Simulation summary

monoclinic Bi$_{2}$In$_{3}$SbTe$_{9}$ in Cm, sheet, 2 layers
functional: HISS+SOC
calculated direct band gap: 0.848 eV

rhombohedral Na$_{2}$LiTlCl$_{6}$ in R3, neutral vacancy on the sodium sublattice (site 1 of 2), 40-atom cell
functional: r2SCAN
mean outward displacement of first-shell atoms from the defect site: 0.020 Å
maximum host-atom displacement Δr$_{max}$: 0.093 Å